DFT results

We ran r²SCAN + SOC on Sr5Si2As6 [Pbam] and found that its Eg (r2SCAN+SOC) is 0.28 eV.
When KLiP2O6 [C2/c] is calculated with r²SCAN + SOC, the Eg (r2SCAN+SOC) is 6.17 eV.
We ran r²SCAN + SOC on Rb2CdTiS4 [Pmmn] and found that its Eg (r2SCAN+SOC) is 2.11 eV.
When BaSrCr2O8 [R-3] is calculated with r²SCAN + SOC, the Eg (r2SCAN+SOC) is 3.40 eV.
When CsNa2SbCl6 [R3] is calculated with r²SCAN + SOC, the Eg (r2SCAN+SOC) is 3.66 eV.
We ran r²SCAN + SOC on Cs2CeAg2Se4 [C2/m] and found that its Eg (r2SCAN+SOC) is 0.30 eV.
We ran r²SCAN + SOC on CoGeSe [P21] and found that its Eg (r2SCAN+SOC) is 0.39 eV.
When C13H12ClNO [P-1] is calculated with r²SCAN + SOC, the Eg (r2SCAN+SOC) is 3.59 eV.
We ran r²SCAN + SOC on Rb3TlBe2F8 [P-3m1] and found that its Eg (r2SCAN+SOC) is 5.19 eV.
When cesium tetraiodogallate (CsGaI4) [I-4] is calculated with r²SCAN + SOC, the Eg (r2SCAN+SOC) is 2.76 eV.
When BaCaTe2 [R-3m] is calculated with r²SCAN + SOC, the Eg (r2SCAN+SOC) is 1.57 eV.
We ran r²SCAN + SOC on B6Sb [R-3m] and found that its Eg (r2SCAN+SOC) is 2.27 eV.
We ran r²SCAN + SOC on K6U5V2O23 [P21/c] and found that its Eg (r2SCAN+SOC) is 1.76 eV.
When CaYF5 [C2/c] is calculated with r²SCAN + SOC, the Eg (r2SCAN+SOC) is 7.98 eV.
We ran r²SCAN + SOC on CsVO(SO4)2 [P21/c] and found that its Eg (r2SCAN+SOC) is 2.08 eV.
When Ba2CdTe3 [Pnma] is calculated with r²SCAN + SOC, the Eg (r2SCAN+SOC) is 1.61 eV.